First-principles data

Q: What does DFT-PBEsol give for TiTa2Ru (I4/mmm)?
A: The formation energy is -0.32 eV per atom.

Q: What does DFT-r2SCAN give for LaY2Si6 (R-3m)?
A: The formation energy is -0.58 eV per atom.

Task: estimate the DFT-r2SCAN result for Y3Au2Ga (P4/mmm).
Answer: formation energy -0.85 eV per atom

Task: estimate the DFT-r2SCAN result for BaPbTi2O6 (Pmm2).
Answer: formation energy -2.98 eV per atom

Task: estimate the PBEsol+D3(BJ) result for ordered InAs0.2Sb0.8 (Cm) (remark: doubtful: it includes the strain energy of another functional's geometry).
Answer: formation energy 0.00 eV per atom

Q: What does DFT-HSE06 give for TiV3Mo2C3 (P3m1) (remark: doubtful: it includes the strain energy of another functional's geometry)?
A: The formation energy is -0.50 eV per atom.

Task: estimate the DFT-PBEsol result for Al2Ga3BP6 (Pmm2).
Answer: formation energy -0.35 eV per atom

Q: What does DFT (LDA) give for Sr2CdBiSb (Cmc2_1)?
A: The formation energy is -0.83 eV per atom.

Q: What does DFT (LDA) give for L10 MnNi (P4/mmm)?
A: The formation energy is 0.19 eV per atom.

Q: What does optB86b-vdW give for SiSbSe3 (R-3)?
A: The formation energy is -0.33 eV per atom.

Q: What does DFT-PBEsol give for PdAuAgIn2 (P3m1)?
A: The formation energy is -0.20 eV per atom.

Q: What does DFT-PBEsol give for EuAg5 (F-43m)?
A: The formation energy is -0.18 eV per atom.

Q: What does SCAN+rVV10 give for AgCuHgSnS4 (I-4)?
A: The formation energy is -0.35 eV per atom.

Task: estimate the DFT-PBEsol result for InGaAlSb2As (Cc).
Answer: formation energy -0.16 eV per atom

Q: What does r2SCAN+D3(BJ)+SOC give for SbN2SeS (C2/m)?
A: The formation energy is -0.11 eV per atom.

Q: What does DFT-HSE06 give for ordered Sn0.1Si0.9 (Imm2) (remark: doubtful: it includes the strain energy of another functional's geometry)?
A: The formation energy is 0.05 eV per atom.

Task: estimate the BLYP result for Zr3Nb2MoN6 (P3m1) (remark: doubtful: it includes the strain energy of another functional's geometry).
Answer: formation energy -1.35 eV per atom

Task: estimate the DFT-HSE06 result for SrCaLa2Au (P4/mmm).
Answer: formation energy -0.20 eV per atom

Q: What does PBEsol+D3(BJ) give for NaAgTe (Cmme) (remark: doubtful: it relaxed to a cell whose proportions differ from the given one's by over 8%)?
A: The formation energy is -0.24 eV per atom.

Task: estimate the DFT-r2SCAN result for ordered Sc4ZrZn0.5Hg0.5 (I4/mmm).
Answer: formation energy -0.12 eV per atom

Q: What does DFT-r2SCAN give for SrCd2Al3 (P6/mmm)?
A: The formation energy is -0.14 eV per atom.

Q: What does SevenNet-0 (machine-learned potential) give for MgZnHg2O4 (P-1)?
A: The formation energy is -1.13 eV per atom.

Q: What does TPSS give for Li2CdSiSe3Te (Cm) (remark: doubtful: it includes the strain energy of another functional's geometry)?
A: The formation energy is -0.77 eV per atom.

Task: estimate the DFT-HSE06 result for K3LuBrCl5 (P1).
Answer: formation energy -2.23 eV per atom